1. CH$_2$CH(O)CHCH + O → CH$_2$CH(O)CHC + OH reaction with all species adsorbed on Ir(111): harmonic transition-state theory on r2SCAN+rVV10//rev-vdW-DF2 (remark: the same calculation in rev-vdW-DF2 missed its lab check on barriers) log10 of the forward rate constant in s⁻¹ (200 °C, per site at unit coverages) 0.7, log10 of the forward rate constant in s⁻¹ (300 °C, per site at unit coverages) 2.9, log10 of the forward rate constant in s⁻¹ (400 °C, per site at unit coverages) 4.4, log10 of the backward rate constant in s⁻¹ (300 °C, per site at unit coverages) 1.6
2. a-SiO$_2$ slab with 4.1 surface OH per nm², tricarbonyl(1,3-cyclohexadiene)ruthenium adsorbed on a full inhibitor layer of acetic acid (bound by AcOH + OH* → C2H3O2* + H2O; 3.4 per nm²), cell footprint 1.45 nm², gas pressure set to 10 Pa: transition-state theory on ωB97M-V//r2SCAN+rVV10 (remark: not checked against measurements; one patch of a glass that a learned potential made; the slab has a lower form; with estimated vibrations) log10 of the equilibrium fractional coverage by the intact molecule, ignoring reactions (250 °C) -7.3